a-InGaZnO (In:Ga:Zn = 2:3:1), Ga atom (bonded to 4 O; 3.18 Å from the defect) at an O vacancy (charge 0; the missing O was bonded to 2 Ga and 1 Zn; nearest metals Ga at 0.9 Å, Ga at 2.0 Å, Zn at 2.2 Å, Zn at 2.9 Å and Ga at 3.2 Å) | r2SCAN (remark: not checked against measurements; a learned potential made the glass; includes a lasting rearrangement of the glass; with the core hole its sign may differ) | Ga 1s binding energy shift without final-state effects, relative to the Ga average in the defect-free film: 0.33 eV | Ga 1s BE shift (initial state only, same atom, defective minus pristine): 0.07 eV
amorphous Ga-Zn-O with Ga:Zn = 1:2, Ga atom (with a share of the trapped electrons; neighbours O at 1.88, 1.94, 1.96 and 2.11 Å; nearest metal Ga at 2.56 Å; 1.87 Å from the defect) at an O vacancy holding one H (charge -1; as H on metal; the missing O was bonded to 3 Ga; nearest metals Ga at 1.5 Å, Ga at 1.9 Å, Ga at 2.0 Å, Zn at 2.5 Å and Zn at 3.4 Å) | r2SCAN (remark: not checked against measurements; a learned potential made the glass; it may ionize in a larger cell; metals trap two of the electrons, and in HSE06 such forms are almost never as stable as charge +1; without the cell's charged background, about 0.2 eV higher per unit of positive charge; with the core hole its sign may differ) | Ga 1s binding energy shift without final-state effects, relative to the Ga average in the defect-free film: -0.35 eV | Ga 1s BE shift (initial state only, same atom, defective minus pristine): -0.31 eV
a-InGaZnO (In:Ga:Zn = 1:3:2), Ga atom (bonded to 5 O; to 4 O without the defect; 3.90 Å from the defect) at an O vacancy holding one H (charge +1; as H on metal; the missing O was bonded to 2 Ga and 1 Zn; nearest metals Ga at 1.8 Å, Zn at 2.0 Å, Ga at 2.8 Å, Zn at 3.3 Å and Ga at 3.5 Å) | r2SCAN (remark: not checked against measurements; a learned potential made the glass; includes a lasting rearrangement of the glass; without the cell's charged background, about 0.2 eV higher per unit of positive charge; with the core hole its sign may differ) | Ga 1s binding energy shift without final-state effects, relative to the Ga average in the defect-free film: 0.56 eV | Ga 1s BE shift (initial state only, same atom, defective minus pristine): 0.34 eV
amorphous Ga-Zn-O with Ga:Zn = 5:1, Ga atom (bonded to 5 O; 2.42 Å from the defect) at interstitial H (charge -1; as a hydroxyl; nearest metals Ga at 2.4 Å, Ga at 2.6 Å, Ga at 2.7 Å, Zn at 3.0 Å and Ga at 3.2 Å) | r2SCAN (remark: not checked against measurements; a learned potential made the glass; metals trap two of the electrons; without the cell's charged background, about 0.2 eV higher per unit of positive charge; with the core hole its sign may differ) | Ga 1s binding energy shift without final-state effects, relative to the Ga average in the defect-free film: -0.10 eV | Ga 1s BE shift (initial state only, same atom, defective minus pristine): -0.41 eV